Simulation summary

At the r²SCAN+rVV10 level, rubidium thallium iodide (Rb₃Tl₂I₅) [C2/m] shows an average volume per atom of 45.9 Å³ per atom.

At the DFT (r2SCAN) level, scandium rhodium phosphide (ScRh₃P₂) [C2/m] shows an orbital-resolved DOS at E_F for Sc 3d (eV⁻¹ per Sc atom) of 0.31, an orbital-resolved DOS at E_F for Rh 4d (eV⁻¹ per Rh atom) of 0.31 and an orbital-resolved DOS at E_F for P 3p (eV⁻¹ per P atom) of 0.15.